Calculated properties

cubic InP (F-43m, no. 216), Sr substituting for In (SrIn), defects of charge -1 at 1 × 10²⁰ cm⁻³, no scattering by free electrons or holes by PBEsol (partly with r2SCAN force constants) + T-matrix and Boltzmann transport (remark: the same calculation in r2SCAN missed its lab check on dopants that give free carriers) -> mean phonon-defect scattering rate from the mass change alone (0.5 THz) 0.0034 ns⁻¹, mean phonon-defect scattering rate from the mass change alone (1 THz) 0.077 ns⁻¹, mean phonon-defect scattering rate from the mass change alone (1.5 THz) 0.91 ns⁻¹, mean phonon-defect scattering rate from the mass change alone (2 THz) 6.7 ns⁻¹, mean phonon-defect scattering rate from the mass change alone (3 THz) 2.4 ns⁻¹
Rh (Fm-3m, no. 225), (111) cleavage with Cr replacing Rh atoms at the fracture plane, Γ_Cr = 4.0 nm⁻² (1 per 4 primitive 2D cells), cell charge q = 0, cleaved between atomic planes spaced by 2.19 Å by DFT (r2SCAN) (remark: r2SCAN probably overstates the clean faces' magnetism) -> rigid separation energy (rigidly separated, far apart) 4.647 J/m²
gaseous GeCl3(hfac)⁻, doublet, anion of: trichloro(hexafluoroacetylacetonato)germane by ωB97X-D3(BJ) -> Hirshfeld charge on the Ge atom 0.47 e, least positive Hirshfeld charge on one Cl atom -0.28 e, most positive Hirshfeld charge on one Cl atom -0.19 e, Hirshfeld charge on the hexafluoroacetylacetonato ligand -0.79 e, Hirshfeld spin population on the Ge atom 0.02, Hirshfeld spin population on each Cl atom 0.00
gaseous InBr, name: indium monobromide by G0W0@ωB97X-D3(BJ)//ωB97X-D3(BJ) -> binding energy of occupied level 1 (counted from the highest, with levels of like energy grouped) 9.2 eV
Ge(111), with one H on each top Ge atom, reaction Ge-H* + ZnEt2 → Ge-ZnEt* + C2H6 (ligand exchange on a hydrogen-ended surface), A = 1.25 nm² per surface cell by ωB97M-V//r2SCAN+rVV10 with a CCSD(T) cluster correction (remark: not checked against measurements) -> activation barrier (from the adsorbed state) 1.30 eV, transition-state energy (relative to the separated reactants) 0.83 eV, reverse barrier (from the adsorbed products) 2.34 eV, overall barrier (largest rise from any state to a later one, desorption included) 1.30 eV
TiSi2 (Fddd, no. 70), Ir diffusing by the vacancy mechanism, initial configuration Ir on Si site plus V(Si), ground-state pair has Ir shifted to the Ti site, cell axes ordered a < b < c by DFT (r2SCAN) -> Bader charge of Ir (at the transition state) -1.71 e, magnetic moment of Ir (at the transition state) 0 μB, relaxation volume (at the transition state) 4.2 Å³, shortest Ir-Si distance (at the transition state) 2.35 Å, shortest Ir-Ti distance (at the transition state) 2.55 Å
wurtzite ZnO, clean (10-10) surface, ordered monolayer of the phosphonic acid C12H24F3O3P (R-PO(OH)2 → RPO3H* + H*, R = 12,12,12-trifluorododecyl, H* on a surface anion), 2.39 molecules/nm², 2 per cell by rev-vdW-DF2 (remark: this kind of calculation missed its lab check; such changes were mostly too negative; protons moved, so the layer isn't quite the equation's product) -> change in work function on coating (the step in the vacuum level, with no band bending) 0.89 eV
GaN(10-10) with OH singly capping each uppermost Ga and H singly capping each uppermost N, 6.1 OH per nm² of which are substituted by Br, surface area of 0.99 nm² per cell by r2SCAN+rVV10 -> highest occupied level of the slab's upper half (relative to vacuum) -6.28 eV, lowest unoccupied level of the slab's upper half (relative to vacuum) -4.62 eV
Ru (P6_3/mmc, no. 194), interstitial N paired with Ti substituting for Ru, 96-atom host supercell by PBEsol on rescaled r2SCAN geometries (remark: not checked against measurements) -> binding energy (of the most stable configuration found, positive if they attract) 0.924 eV
clean α-Al2O3(0001) slab, Cl atom (bonded to Al of the surface; one of 2 alike) of reacted WOCl4 (split into Cl2OW (on Al and O) and 2 × Cl (on Al)), coverage = 0.73/nm2 by PBEsol ΔSCF on r2SCAN+rVV10 geometries (remark: not checked against measurements; other products may be lower) -> core-level Cl 2p3/2 binding-energy shift (relative to Cl bonded to W in gaseous WOCl4) -2.98 eV
six-coordinated surface site of GaF3(01-12), reaction Ga(TMEDA)* + 3 F* → Ga vacancy + GaF3(TMEDA)(g) (TMEDA = tetramethylethylenediamine) at a top Ga atom (originally bonded to 6 F), surface area of 2.01 nm² per cell by HSE06-D3(BJ)//r2SCAN+rVV10 (remark: not checked against measurements) -> desorption energy of the etch product 4.91 eV
H-terminated Si(100)-(2×1) with one H per dimer atom, reaction Si-H* + SiH2(NEt2)2 → Si-NEt2* + SiH3(NEt2) (ligand's swap with surface hydrogen), in-plane supercell area of 1.18 nm² by r2SCAN+rVV10 (remark: not checked against measurements; a higher saddle may lie on the way; a lower path may exist; crowded by its periodic images) -> activation barrier (from the adsorbed state) 1.25 eV, transition-state energy (relative to the separated reactants) 0.61 eV, reverse barrier (from the adsorbed products) 0.99 eV, overall barrier (largest rise from any state to a later one, desorption included) 1.25 eV
reaction WO(OH)Cl2* + H* → WOCl2* + H2O* on the W(110) surface by optB88-vdW//rev-vdW-DF2 (remark: this method puts whole depositions too far uphill) -> reaction energy (each species adsorbed separately) 1.24 eV
vacancy-compensated Nd-doped ZrO2 (monoclinic, P21/c) with 6.25% Nd on cation sites and 1.56% vacancies on O sites, in-plane lattice fixed to the polar phase's (001) plane at -2% biaxial strain, most stable orientation of this phase, one Zr30Nd2O63 special quasirandom structure by DFT (PBEsol) (remark: not checked against measurements) -> shortest edge of the pseudocubic cell 4.972 Å, middle edge of the pseudocubic cell 5.173 Å, longest edge of the pseudocubic cell 5.382 Å
gas-phase ligand exchange Ni(CH2CHCH2)Cp + Ga(CH3)3 → Ni(CH3)Cp + Ga(CH2CHCH2)(CH3)2 by r2SCAN-D4 on a saddle from the learned potential OrbMol-v2 (remark: not checked against measurements; DFT didn't confirm this saddle) -> transition-state electronic energy relative to the separated reactants (singlet path, step 1 of 2) 40.7 kJ/mol
m-HfO2, S–Y complex (SO–YHf), charge +1, on the O site with 3 Hf at 2.04 to 2.14 Å, atom: S with 1 O at 1.71 Å, 3 Hf at 2.51 to 2.67 Å and 1 Y at 2.71 Å, part of the defect by HSE06 ΔSCF on r2SCAN geometries (remark: such values missed their lab check, which had only other elements) -> core-level S 2p binding-energy shift (relative to S on O's site at charge 0) 2.99 eV
reaction 10/3 ZrAl3(s) + ZrF4(g) → 13/3 ZrAl2(s) + 4/3 AlF3(s) by rev-vdW-DF2 (remark: this method missed its lab check, putting depositions too far uphill) -> electronic reaction energy -2.76 eV, reaction free energy with each gas at 1 bar (200 °C) -1.52 eV, reaction free energy with each gas at 1 bar (300 °C) -1.28 eV, reaction free energy with each gas at 1 bar (400 °C) -1.04 eV
amorphous In-Zn oxide (In:Zn = 5:1), In atom (bonded to 6 O; 3.73 Å from the defect) at an O vacancy holding two H (charge 0; as two H on metals; the missing O was bonded to 3 In; nearest metals In at 1.8 Å, In at 2.2 Å, In at 2.3 Å, In at 3.1 Å and In at 3.3 Å) by DFT (r2SCAN) (remark: such values missed their lab check, which had only other elements; a learned potential made the glass; includes a lasting rearrangement of the glass) -> quadrupole coupling C_Q of ¹¹⁵In -107 MHz, field-gradient asymmetry η 0.77
SiHF2(ads) → SiF2(ads) + H(ads) on clean Si-terminated ZrSi2(021), axes c < a < b by r2SCAN+rVV10//rev-vdW-DF2 (remark: the same calculation in rev-vdW-DF2 missed its lab check) -> activation barrier from the adsorbed reactant 0.62 eV
amorphous gallium zinc oxide with an atomic Ga:Zn ratio of 1:5, O atom (neighbours Zn at 1.94 Å (which has 3 O), Zn at 1.95 Å (4 O), Zn at 1.98 Å (4 O), Zn at 2.02 Å (4 O); 2.9 Å from the defect) at an O vacancy holding one H (charge 0; as H on metal; the missing O was bonded to 1 Ga and 2 Zn; nearest metals Ga at 1.6 Å, Zn at 1.9 Å, Zn at 1.9 Å, Zn at 2.9 Å and Ga at 3.2 Å) by LAK on r2SCAN geometries (remark: not checked against measurements; a learned potential made the glass; it may ionize in a larger cell; this form is never the stable one in HSE06) -> isotropic ¹⁷O hyperfine coupling -58.4 MHz, principal ¹⁷O hyperfine value (smallest in size) -47.8 MHz, principal ¹⁷O hyperfine value (middle in size) -47.9 MHz, principal ¹⁷O hyperfine value (largest in size) -79.5 MHz
adsorbate-free Al(111), band of the Mo-F stretch of F bonded to Al and Mo (mixed with the Al-F stretch of F bonded to Al and Mo; the highest in wavenumber of 3 such; one mode per cell) at the reacting site after the step MoF6 → MoF5* + F*, in-plane cell area of 1.1 nm² by DFT (PBEsol) (remark: the product may have lower forms) -> mean length of the stretching bonds 2.072 Å
amorphous phase of In-Ga-Zn-O with 2:1:3 cation stoichiometry, O atom (bonded to 2 Ga and 1 Zn; 3.76 Å from the defect) at an O vacancy (charge 0; the missing O was bonded to 2 In and 2 Zn; nearest metals In at 1.6 Å, Zn at 1.8 Å, In at 2.3 Å, Zn at 2.5 Å and Zn at 3.4 Å) by DFT (r2SCAN) (remark: not checked against measurements; a learned potential made the glass; with the core hole its sign may differ) -> initial-state O 1s binding-energy shift (relative to its element's mean in the defect-free film) -0.38 eV, initial-state O 1s binding-energy shift (relative to the same atom without the defect) -0.13 eV
w-AlN, Li–Mg complex (LiAl–MgAl), charge 0, spin 3/2, about Cs symmetry, nucleus: Al with 4 N at 1.87 to 1.89 Å, 5.0 Å from the atom with the most spin, mean of 2 alike by hybrid DFT (HSE06) (remark: the isotropic part lacks core polarization) -> principal ²⁷Al hyperfine value (smallest in size) -8.48 MHz, principal ²⁷Al hyperfine value (middle in size) -9.56 MHz, principal ²⁷Al hyperfine value (largest in size) -9.72 MHz
rock-salt MgO with 4 Be for Mg in 16 formula units, one quasi-random cell, (111) film clamped to the lattice of NbN, space group P1, pseudocubic axes a ≤ b ≤ c by r2SCAN+rVV10 (remark: not checked against measurements; the rock-salt cell is probably only metastable; the rock-salt cell is far from its ideal form; for one orientation of the dopants; the film keeps a shear from its dopants' order; includes local shifts around the defects) -> ionic polarization from formal charges 33.9 μC/cm²